Computed values

Within r2SCAN, Zr2CO(0001) (R-3m) (O termination above Zr) is found to have a WF of 5.01 eV.

rhombohedral CuTi2S4(01-12) (S termination above S and Cu) was studied in r2SCAN, where its azimuthally averaged tensile surface stress equals 0.3 N/m.

The point defect Cr_Mg in BaMg5As4 (P-3m1) (site 2d at 1/3 2/3 0.21) was studied in r2SCAN with HSE06 band edges, where its number of unpaired electrons (q = +2) equals 2, its number of unpaired electrons (q = +1) equals 3, its number of unpaired electrons (q = 0) equals 4 and its number of unpaired electrons (q = -1) equals 5.

Within r2SCAN with HSE06 band edges, Mg on Li's site in LiMg2RuH7 (P63/mmc) is found to have a (+/0) defect level above the top of the valence band of 4.50 eV and a donor ionization energy (+/0) of 0.05 eV.

Within r2SCAN, HfAu4In(001) (C2/m) (half a layer of In termination above Au) is found to have an azimuthally averaged tensile surface stress of 1.2 N/m.

C2H8Cl2CuN4(100) (C2/c) (H termination above H, C, H, H and H, from the bulk band edges) was studied in r2SCAN+rVV10, where its ionisation energy equals 5.37 eV.

The point defect In_Cu in Cu2InAlTe4 (I-4) (site 2c at 0 0.5 0.25, in the growth that favours it most) was studied in r2SCAN+rVV10 with HSE06 band edges (remark: further charges may be stable), where its E_form at the VBM (q = +2) equals -0.06 eV, its E_form at the VBM (q = 0) equals 1.66 eV, its E_form at the VBM (q = -1) equals 3.51 eV and its E_form at the VBM (q = -2) equals 4.75 eV.

The neutral point defect V_O in sarcopside-type Mg3(PO4)2 (site 4e at 0.44 0.69 0.82, O-rich) was studied in r2SCAN, where its ΔEf without atomic relaxation equals 5.60 eV and its change in net magnetic moment equals 0.0 Bohr magnetons.